Calculated properties

- Hf<sub>3</sub>Mn<sub>3</sub>Ge<sub>2</sub>Si (P-62m, No. 189): r2SCAN electrons per atom (filled shells, Ge 4p) 3.3, band centre from the Fermi level (filled shells, Ge 4p) -3.34 eV, electrons per atom (filled shells, Si 3p) 3.3, band centre from the Fermi level (filled shells, Si 3p) -3.66 eV
- K<sub>3</sub>ReClF<sub>6</sub> (P4/mbm, No. 127): r2SCAN electrons per atom (filled shells, F 2p) 5.6, band centre from the valence band top (filled shells, F 2p) -5.01 eV
- Co<sub>5</sub>PdPt<sub>6</sub> (Cmmm, No. 65): r2SCAN electrons per atom (filled shells, Co 3d) 7.6, band centre from the Fermi level (filled shells, Co 3d) -2.86 eV, electrons per atom (filled shells, Pd 4d) 9.3, band centre from the Fermi level (filled shells, Pd 4d) -3.21 eV, electrons per atom (filled shells, Pt 5d) 9.0, band centre from the Fermi level (filled shells, Pt 5d) -3.66 eV
- CaLaCu<sub>2</sub> (Amm2, No. 38): r2SCAN electrons per atom (filled shells, La 5d) 2.6, band centre from the Fermi level (filled shells, La 5d) -1.73 eV, electrons per atom (filled shells, La 4f) 0.1, band centre from the Fermi level (filled shells, La 4f) -1.61 eV, electrons per atom (filled shells, Cu 3d) 9.8, band centre from the Fermi level (filled shells, Cu 3d) -3.14 eV
- Nb<sub>6</sub>W<sub>5</sub>Mn (Immm, No. 71): r2SCAN electrons per atom (filled shells, Nb 4d) 4.3, band centre from the Fermi level (filled shells, Nb 4d) -2.23 eV, electrons per atom (filled shells, W 5d) 5.0, band centre from the Fermi level (filled shells, W 5d) -2.09 eV, electrons per atom (filled shells, Mn 3d) 5.6, band centre from the Fermi level (filled shells, Mn 3d) -2.47 eV
- LuMnGe<sub>2</sub> (Cmmm, No. 65): r2SCAN electrons per atom (filled shells, Lu 5d) 2.3, band centre from the Fermi level (filled shells, Lu 5d) -3.00 eV, electrons per atom (filled shells, Lu 4f) 14, band centre from the Fermi level (filled shells, Lu 4f) -4.89 eV, electrons per atom (filled shells, Mn 3d) 5.6, band centre from the Fermi level (filled shells, Mn 3d) -2.89 eV
- Cs<sub>3</sub>RbCu<sub>2</sub>F<sub>9</sub> (P-3m1, No. 164): r2SCAN electrons per atom (filled shells, Cs 5p) 5.9, band centre from the valence band top (filled shells, Cs 5p) -6.26 eV, electrons per atom (filled shells, Rb 4p) 5.9, band centre from the valence band top (filled shells, Rb 4p) -9.02 eV, electrons per atom (filled shells, Cu 3d) 8.9, band centre from the valence band top (filled shells, Cu 3d) -3.29 eV
- Sr<sub>2</sub>NpO<sub>5</sub>(OH) (P1, No. 1): r2SCAN electrons per atom (filled shells, Np 6d) 1.7, band centre from the valence band top (filled shells, Np 6d) -3.15 eV, electrons per atom (filled shells, Np 5f) 3.5, band centre from the valence band top (filled shells, Np 5f) -1.89 eV, electrons per atom (filled shells, O 2p) 4.7, band centre from the valence band top (filled shells, O 2p) -1.99 eV